| Compound | Symmetry | Functional | R2SCAN gap without the coupling [eV] |
|---|---|---|---|
| Sr₃B₂S₆ | C2/c | r2SCAN | 2.66 |
| GaGeTe | R-3m | r2SCAN | 0.55 |